{"compound": "InGaZnO₄ in a low-density amorphous state at 4.75 g/cm³", "system": "O atom (bonded to 1 Ga and 2 Zn; 2.81 Å from the defect) at an O vacancy (charge 0; the missing O was bonded to 2 Ga and 1 Zn; nearest metals Ga at 2.1 Å, Ga at 2.4 Å, Zn at 2.6 Å, In at 3.6 Å and In at 3.6 Å)", "method": "HSE06 on r2SCAN geometries", "remark": "such values missed their lab check; a learned potential made the glass", "quadrupole coupling C_Q of ¹⁷O [MHz]": -4.46}